Simulation summary

compound, space group, case, functional, remark, result
"hydroxylated monoclinic-phase HfO2 (-111), OH site density 2.3 per nm² terminal plus 2.3 per nm² bridging", -, "reaction OH* + CF3COOH → O2CCF3* + H2O (surface group's replacement), 1.31 nm² supercell", r²SCAN+rVV10, the saddle covers only a later part of the step; the saddle may be that of another motion, d(H–O) at the TS (bond formed) 1.02 Å; d(Hf–O) at the TS (bond formed) 3.17 Å; TS bond length of the O–H bond that is cleaved 1.52 Å; TS bond length of the Hf–O bond that is cleaved 2.19 Å; minimum possible magnitude of the imaginary frequency at the saddle point 83 1/cm
"bare, unpassivated NiSi(010) (space group No. 62, Pnma setting, b shortest)", -, "surface Si atom (bonded to 4 Ni and Si, and to Al of the adsorbate; 0.1 Å above the adsorbate-free surface's top heavy atom) beside reacted AlH3(NMe3) (split into C3H11AlN (on Ni and Si) and H (on Si)), adsorbed at an areal density of 0.89/nm²", PBEsol ΔSCF on r²SCAN+rVV10 geometries, "its lab check passed, but had no case like this; the thin slab distorts; the surface is metastable, as it has a lower form; other products may be lower", "Si 2p3/2 binding energy (referenced to the Fermi level, calibrated to one measured line) 99.13 eV; Si 2p3/2 binding energy shift relative to the substrate peak -0.63 eV"
wurtzite CoO(0001) with 5.7 bridging OH per nm² (a model of native cobalt oxide), -, "MoCl5 adsorbed on a full inhibitor layer of acetic acid (bound by AcOH + OH* → C2H3O2* + H2O; 5.7 per nm²), less one molecule per cell,, in-plane cell area 1.40 nm², pressure of the gas 10 Pa", transition-state theory on HSE06-D3(BJ)//r²SCAN+rVV10, not checked against measurements; it binds more strongly between the inhibitors; with estimated vibrations, "log10(θ) at adsorption-desorption equilibrium for the intact molecule, 400 °C, reactions ignored -8.1"
SiH3I adsorbed on the Cu(111) surface, -, -, optB88-vdW//rev-vdW-DF2, the same calculation in rev-vdW-DF2 missed its lab check on binding energies, "ΔG of adsorption at 200 °C and a pressure of 10 Pa, harmonic adsorbate model 0.67 eV; ΔG of adsorption at 300 °C and a pressure of 10 Pa, harmonic adsorbate model 0.92 eV; ΔG of adsorption at 400 °C and a pressure of 10 Pa, harmonic adsorbate model 1.17 eV"
"In-Ga-Zn oxide (amorphous, 4:2:3 metal atomic ratio)", -, "O atom (bonded to 1 In, 1 Ga and 1 Zn; 3.47 Å from the defect) at interstitial H (charge +1; as a hydroxyl; nearest metals Zn at 2.5 Å, In at 2.6 Å, In at 2.9 Å, In at 3.1 Å and Ga at 3.2 Å)", r2SCAN meta-GGA, "not checked against measurements; a learned potential made the glass; without the cell's charged background, about 0.2 eV higher per unit of positive charge; with the core hole its sign may differ", initial-state chemical shift of the O 1s binding energy from its mean in the defect-free film 0.39 eV; initial-state O 1s core-level binding energy shift relative to the same atom in the defect-free structure 0.22 eV
clean Mo(110) surface, -, "benzoic acid adsorbed, surface cell area 1.12 nm²", optB88-vdW//r²SCAN+rVV10, not checked against measurements, non-dissociative adsorption energy (negative if bound) -3.52 eV
Si (Fd-3m) with N on 1.56% of the Si sites (7.7×10²⁰ cm⁻³), -, "periodic array of neutral dopants, at the undoped r2SCAN lattice, site symmetry 3m, no spin-orbit coupling", r2SCAN meta-GGA, "not checked against measurements; another form is close in energy, and other methods may prefer it", N-projected weight of the conduction-band edge 4.4 %; conduction band edge spin splitting (minority minus majority) -0.150 eV
amorphous In-Ga-Zn oxide (In:Ga:Zn = 3:1:2), -, "O atom (neighbours Zn at 2.03 Å (which has 4 O), In at 2.12 Å (6 O), In at 2.14 Å (5 O), Zn at 2.23 Å (4 O); 3.64 Å from the defect) at an O vacancy holding two H (charge 0; as two H on metals; the missing O was bonded to 2 In, 1 Ga and 1 Zn; nearest metals In at 2.1 Å, In at 2.1 Å, Ga at 2.3 Å, Zn at 2.8 Å and Ga at 3.3 Å)", HSE06 ΔSCF on r²SCAN geometries, not checked against measurements; a learned potential made the glass; includes a lasting rearrangement of the glass, core-electron binding energy shift ΔCEBE of O 1s from the O mean in the defect-free film -0.31 eV
orthorhombic Hf0.5Zr0.5O2(100) on amorphous SiO2, -, Si atom (bonded to 4 O at 1.61 to 1.74 Å and 1 H at 1.62 Å; bonded to the added H; 0.5 Å into the amorphous SiO2 from the interface) at interstitial H (charge -1; 0.4 Å into the amorphous SiO2 from the interface) in a stack, PBEsol ΔSCF on HSE06 geometries, atoms' shifts narrowly missed their lab check; one small model of the interface; the alloy is an ordered stand-in; the frozen core made Si's shifts 12% too large in test molecules, "Si 2p binding energy shift with respect to the same atom without the defect -0.66 eV; Si 2p binding-energy shift excluding final-state screening, vs. the same atom with no defect -0.42 eV; screening part of the defect-induced Si 2p core-level shift (same atom, with vs. without the defect) -0.24 eV"
"In-Ga-Zn oxide (amorphous, 1:1:4 metal atomic ratio)", -, "O atom (bonded to 1 In and 3 Zn; 2.98 Å from the defect) at an O vacancy (charge +2; the missing O was bonded to 4 Zn; nearest metals Zn at 2.0 Å, Zn at 2.1 Å, Zn at 2.2 Å, Zn at 2.8 Å and Zn at 3.3 Å)", r2SCAN meta-GGA, such values missed their lab check; a learned potential made the glass, ¹⁷O C_Q 2.74 MHz; electric field gradient asymmetry parameter 0.60
AlN(10-10) with each surface Al terminated by one F and each surface N by one H, -, "etch step *Al + *NH + HCl(g) + H2O(g) → *Al-Cl + *NH-H + H2O(g) (HCl splitting its H-Cl bond over Al and NH, with H2O as the proton's relay), cell area 0.93 nm²", HSE06-D3(BJ)//r²SCAN+rVV10, not checked against measurements; a better way to the gas may need less, energy required to desorb the volatile reaction product 0.60 eV
Sb_Ir substitutional defect in the outermost plane of the stepped Ir(211) facet, -, -, rev-vdW-DF2, -, Sb height above the topmost atoms of the clean surface 0.34 Å; off-site displacement of Sb 0.38 Å; r(Sb–nearest Ir) 2.79 Å; Bader charge on Sb 0.55 e; greatest distance moved by a host atom 0.09 Å
Mn substituting for Cu at the (211) twin boundary in θ-CuAl2, -, with 2.71 solute atoms per square nanometre, DFT-LDA, may include another fault beside the boundary; the functionals differ on the solute's moment, magnetic moment at the Mn solute site 1.11 μB
zinc-blende GaAs, F-43m, "Ag on Ga's site, charge -2", r²SCAN + T-matrix, not checked against measurements; the defect's scattering is probably a little low; a weak resonance can come from the cell's size, resonance frequency for phonon scattering 1.6 THz
individual Mn atom on a free-standing 1H-TaS2 membrane with a single-atom Ta vacancy, -, -, rev-vdW-DF2, the same calculation in r2SCAN+rVV10 missed its lab check, "binding energy at the most stable site, relative to the free atom (positive = bound) 8.03 eV; lowest-energy-site energy with respect to bulk manganese -4.09 eV; most favourable site energy, adatom on the perfect sheet taken as zero -4.41 eV"
hydrogen interstitial (H_i) in a-InGaZnO4 quenched at a rate of 3 K/ps, -, S1 (168-atom structural model), HSE06 (relaxed in HSE06) + transition-state theory with r²SCAN prefactors, "a learned potential made the glass; the activation energy is too high, to judge by measurements; corrected for the glass's own relaxation", "Arrhenius activation energy of the defect diffusivity (q = +1, 100–400 °C) 1.38 eV; log10 of the Arrhenius prefactor of the diffusivity in cm²/s for charge +1 between 100 and 400 °C -0.5"
"Al0.67Sc0.33N (wurtzite), B content 8.33% of cation sites", -, "relaxed lattice parameters and positions (zero stress), one Al28Sc16B4N48 SQS, no configurational averaging", HSE06 hybrid DFT, -, open-circuit longitudinal sound velocity along the c axis 8.18 km s⁻¹
net ALD reaction MoBr4(g) + 2 Si2H6(g) → MoSi2(s) + 6 H2(g) + 2 SiBr2(g), -, -, CCSD(T) with measured sublimation enthalpies and rev-vdW-DF2's formation energy of the solid, -, 298 K reaction enthalpy -2.50 eV
gaseous TaO2F⁻, -, "doublet, anion of: fluorodioxotantalum", ωB97X-D3(BJ), -, Ta–O distance (center to ligand) 1.768 Å; Ta–F distance 1.953 Å; fluorine–tantalum–oxygen angle 116 deg; O–Ta–O interatomic angle 112 deg
α-BeO, -, "As incorporated on the Be sublattice, using elemental reference phases for the atomic chemical potentials", r²SCAN with HSE06 band edges, not checked against measurements, defect formation energy at mid-gap 10.19 eV; ground-state defect charge for EF − EV = Eg/2 1 e
"silanol-terminated alpha-quartz SiO2(0001) (9.7 OH nm⁻², all geminal)", -, "ordered monolayer of the aminosilane C22H49NSi (O-H* + R-SiMe2(NMe2) → O-SiMe2R* + HNMe2, R = octadecyl), 3.25 molecules/nm², 2 per cell", rev-vdW-DF2, -, number of gauche defects in the chains 0 per cell; mean number of surface anchoring bonds 1 per molecule; mean Si_ads–O_surf bond length 1.69 Å
bare (010)-oriented β-Ga2O3 surface, -, "Si atom (in C3H9Si; bonded to 3 C, and to O of the surface) of the adsorbed product of the step SiMe3(NMe2) → SiMe3* + NMe2*, adsorbed at an areal density of 0.73/nm²", PBEsol ΔSCF on r²SCAN+rVV10 geometries, "its lab check passed, but had no case like this; the surface is metastable, as it has a lower form; the product may have lower forms", "EB(Si 2p3/2) (adsorbate-free surface E_vac = 0, calibrated to one experimental line) 106.82 eV"
cubic ZnS, #216, "intrinsic stacking fault on (111), 2% in-plane biaxial compression", PBEsol on r²SCAN geometries, -, "−eΔφ across the fault, going toward the cation face (φ = electrostatic potential) -0.002 eV"
gas-phase ion-pair formation e⁻ + Ir(iPr-amd)(CO)2 → Ir(iPr-amd)(CO)⁻ + CO⁺ + e⁻, -, "iPr-amd: N,N'-diisopropylacetamidinato", PBE0-D3(BJ)//ωB97X-D3(BJ), not checked against measurements, thermochemical threshold at 0 K 15.81 eV
gas-phase ion-pair formation e⁻ + GeMe3(CF3) → GeMe2(CF3)⁺ + CH3⁻ + e⁻, -, -, PBE0-D3(BJ)//ωB97X-D3(BJ), not checked against measurements, thermochemical threshold at 0 K 10.66 eV
Hf6NiSb2, P-62m, r2SCAN structure, PBEsol + Boltzmann transport with a constant mean free path, not checked against measurements, "Δρ⊥/ρ0 (orbital, averaged over three axes, Bλ = 100 T·nm) 0.88 %; Δρ⊥/ρ0 (orbital, averaged over three axes, Bλ = 1000 T·nm) 31 %; orbital contribution to the longitudinal magnetoresistance at Bλ = 100 T nm, averaged over x, y and z 0.46 %; orbital contribution to the longitudinal magnetoresistance at Bλ = 1000 T nm, averaged over x, y and z 18 %"
aqueous cleavage of the Si-O bond of Si(OSiH3)2(SiH3)-OSiH3 (a cluster model of silicon's native oxide) by acid hydrolysis with H3O⁺, -, "with 3 extra explicit water molecules and 1 M etchant, via an associative route", r²SCAN-D4/SMD//B3LYP-D4, "this method missed its lab check; the change with temperature is unreliable; probably too high, as the hydronium must stay beside the bond", base-10 logarithm of the per-bond Eyring rate in s⁻¹ at 80 °C and an etchant concentration of 1 mol L⁻¹ -3.2; base-10 logarithm of the per-bond Eyring rate in s⁻¹ at 160 °C and an etchant concentration of 1 mol L⁻¹ -2.2
gas-phase reaction Cu(hfac) → Cu + hfac, -, hfac: hexafluoroacetylacetonato, r²SCAN-D4//PBE0-D3(BJ), not checked against measurements, bond dissociation energy at 298 K (as an enthalpy) 377.0 kJ mol⁻¹
bcc W(110) / 7 atomic planes of N-terminated rock-salt TiN(111) / bcc Mo(110) junction, -, "bottom-up, matched 10:9:10 in-plane cells, ≤ 1.1% lattice strain, aligned close-packed directions", r2SCAN meta-GGA, an idealized interface, "net Bader charge per unit area of the lower W 10.9 e/nm²; net Bader charge per unit area of the TiN -20.6 e/nm²; electrons lost per unit area by the upper Mo (Bader analysis, negative if gained) 9.7 e/nm²"
S substituting for Cu at the metastable form of the coincidence interface of Al-terminated θ-CuAl2(001) with N-terminated WC-type TaN(0001), -, "one solute per 1.08 nm² of interface, lattice-matched at 3:15 surface cells with a 15° twist, mismatch strain of 0.1% and -3.7% taken up by TaN", r2SCAN meta-GGA, "not checked against measurements; an idealized interface, with no sites tried inside the TaN; the clean interface may be only metastable; a lower structure may exist; the solute relaxes over 1 Å off that site", "E_seg at the most stable segregation site, relative to a substitutional site in bulk CuAl2 (negative if bound) -1.73 eV"
isolated system of one neutral chlorine atom and one neutral iridium atom, -, "classical trajectories on the repulsive branch of the lowest potential curve found, at the stated c.m. energy", scalar-relativistic ωB97M-V, not checked against measurements, momentum-transfer cross section at 100 eV 4.02 Å²; momentum-transfer cross section at 300 eV 2.59 Å²; momentum-transfer cross section at 1000 eV 1.41 Å²; momentum-transfer cross section at 3000 eV 0.727 Å²
gas-phase protolysis WH2Cp2 + HCOOH → WH2(HCOO)Cp + CpH, -, -, r²SCAN-D4//ωB97X-D3(BJ), the same calculation in ωB97M-V missed its lab check on transition metals' reaction enthalpies, ΔrH(298 K) 131.6 kJ mol⁻¹